* fluorinated monoclinic HfO₂(001) with 7.6 × 10¹⁴ bridging F atoms/cm², surface F atom (bonded to Hf; 0.9 Å above the adsorbate-free surface's top heavy atom) beside reacted F2 (split into 2 × F (on Hf)), 0.95 nm⁻² coverage: r2SCAN+rVV10 (remark: one of several forms of this termination; the surface is metastable, as it has a lower form; other products may be lower) fluorine–hafnium bond length 1.89 Å